Formula, Symmetry, Case, Functional, Remark, Result
clean Ru(0001), -, "Co atom (bonded to 7 C, and to 2 Ru of the surface) of intact adsorbed CoCp(CO)2, coverage 0.99 × 10¹⁴ cm⁻²", RPBE ΔSCF on r2SCAN+rVV10 geometries, "not checked against measurements; at best metastable, as a reacted form is lower; less sure for a transition metal in a compound", "core-level Co 2p3/2 binding-energy shift (relative to Co bonded to 7 C in gaseous CoCp(CO)2, after adding the adsorbate-free surface's work function) -2.38 eV"
Co substituting for Si at the (110) twin boundary in MnP-type NiSi, -, one solute atom per 0.68 nm², r2SCAN, not checked against measurements, segregation energy from a substitutional site in bulk NiSi (negative if bound) (most stable site) -0.83 eV
conversion of HCl and Ge(OH)3(NH2) to NH3 and GeCl(OH)3 in an aqueous medium, -, "1 M undissociated species in pure water, implicit solvent only", DLPNO-CCSD(T)/CBS//B3LYP-D4 plus ωB97M-V/SMD solvation, checked against only a few measurements, Gibbs energy of reaction at 25 °C -46.3 kJ/mol
orthorhombic Ca3Al2Ge2, Immm, "crystal structure from r²SCAN, cell edges a, b, c in order of increasing length", PBEsol + Boltzmann transport with a constant mean free path, the same calculation in r2SCAN missed its lab check; so anisotropic that a polycrystal's value can lie far from the mean, apparent carrier density from the size of the mean Hall coefficient at 295 K 2.78 ×10²² cm⁻³; Hall mobility at 295 K per nm of mean free path 0.596 cm²/(V s)